Simulation summary

DFT (PBEsol) predicts that the (100) surface plane of orthorhombic In₂AlP₂Sb (Imm2, orthorhombic) (t_film = 4.2 Å) has an average nearest-neighbor distance of 2.452 Å, a separation of the film's two opposite outermost atomic planes of 3.775 Å and a shortest interatomic distance of 2.294 Å.